{"formula": "amorphous SiOCN with 11% H (modelled as Si40O40N18C10H14)", "case": "reaction Si-N + H2S → Si-SH + H-N of one molecule with one Si-N bond, at one 1.74 Å bond picked as typical, with the attacked Si bonded to 2 O and 2 N, and the leaving N to 3 Si at angles of 107° and 124° to the bond, with the molecule beside it, before it reacts", "xc": "r²SCAN+rVV10", "remark": "the glass is a bond-switching model", "distance between the attacked Si and the leaving N [angstrom]": 1.74, "interatomic distance from the attacked Si center to the S of the reacting molecule [angstrom]": 4.65, "distance between the attacking molecule's sulfur and the transferring hydrogen [angstrom]": 1.35, "d(N_leaving–H_transferred) [angstrom]": 5.56}